| formula | symmetry | case | functional | remark | result | experiment |
|---|---|---|---|---|---|---|
| Cu2Sb-type MnAlGe | P4/nmm | - | PBEsol | - | lowest optical phonon at the zone centre (negative if imaginary) 125.3 cm⁻¹ | - |
| Y3PdAg2 | P-3m1, no. 164 | - | PET-OMAD-S (machine-learned potential) | - | volume 22 Å³/atom | - |
| Ti3In | I4/mmm | +2% uniaxial strain along [001], other dimensions held | LDA (VWN) | - | calculated band gap 0.0 eV | - |
| CaLaAsTe | R3m, no. 160 | - | r2SCAN | - | volume 31 Å³/atom | - |
| LiYSn2 | I4/mmm, no. 139 | - | PBEsol | - | calculated band gap 0.0 eV | - |
| CoCu2In | P4/mmm | - | r2SCAN | doubtful: the run may have ended in a false, metastable or unconverged electronic or spin state | resistivity times mean free path, ρλ (in the basal plane) 13.10 10⁻¹⁶ Ω m²; resistivity times mean free path, ρλ (along c) 26.59 10⁻¹⁶ Ω m² | - |
| Cu2CrS4 | P-42m | -2% biaxial strain in the (001) plane | r2SCAN+rVV10 | without LO-TO splitting | top optical phonon 489 cm-1 | - |
| MnPt5 | P4/mmm, no. 123 | - | PBEsol | not the ground state | transverse speed of sound in a polycrystal 1.987 km/s; elastic Debye temperature 271.9 K | - |
| mercuric fluoride | Fm-3m, no. 225 | - | rev-vdW-DF2 | - | lowest optical phonon at the zone centre (negative if imaginary) 190.2 cm⁻¹ | - |
| MoGeSi | C2/c, no. 15 | lattice parameters set to TiGeSi values | r2SCAN | - | density of states within about 0.2 eV of the Fermi level 0.144 states/eV per atom | - |
| La2PdSi | Amm2, no. 38 | lattice parameters set to La2CuSi values | r2SCAN | - | electron-phonon coupling constant λ 0.779; electrons' mean free path at 300 K 2.407 nm | - |
| MgZn3Se4 | P-43m, no. 215 | - | PBEsol | - | static permittivity 10 | - |
| GaSi2Ge | R3m, no. 160 | - | PBEsol | - | elastic Debye temperature 276.5 K | - |
| Rb3Al2GaBi3H3 | R3, no. 146 | - | PBEsol | - | hole mass (harmonic mean over directions) 0.057 m_e; shear modulus (Hill average) 14.68 GPa; Young's modulus (Hill average) 36.49 GPa; highest zone-centre vibration of the computed cell 1553 cm⁻¹; energy of mixing from RbGaBiH and RbAlBiH in the P3m1 structure 1.886 meV/atom; Poisson's ratio (Hill average) 0.243 | - |
| hcp iridium | - | (11-20) biaxial strain, ε = +1.2% | GFN1-xTB (tight binding) | without LO-TO splitting | top optical phonon 92 cm-1 | - |
| Cs2LiAlCl6 | Fm-3m | at 1.5 GPa | GW (G0W0 from HSE06) | - | calculated band gap 7.1 eV | - |
| silver | - | - | PBEsol | - | phonon-limited resistivity at 300 K 2 μΩ cm | resistivity 1.59 μΩ cm (bulk) |
| LuHf2NbO8 | I-4, no. 82 | - | PBEsol | doubtful | hole mass (harmonic mean over directions) 1.923 m_e | - |
| KTlCu4Nb2S8 | Pm, no. 6 | (100) biaxial strain, ε = -2% | r2SCAN | - | calculated band gap 1.7 eV | - |
| MgHg4STe4 | I-4m2, no. 119 | biaxially strained by +1.5% in the (001) plane, cell otherwise fixed | N12 | without LO-TO splitting | top optical phonon 255 cm-1 | - |
| TiGaSi | Cmcm, no. 63 | +1.6% [010] uniaxial strain | CHGNet 0.3.0 (machine-learned potential) | - | lowest optical phonon at the zone centre (negative if imaginary) 57.14 cm⁻¹ | - |
| Ba2Ni3Ga | Pmm2 | - | HSE06 | - | energy of formation 0.0 eV/atom | - |
| IrIn2 | P4/mmm, no. 123 | - | PBEsol | - | energy of formation -0.1 eV/atom | - |
| MgSnPAs | I212121 | - | PET-MAD-S 1.6 (machine-learned potential) | - | bulk modulus 55 GPa | - |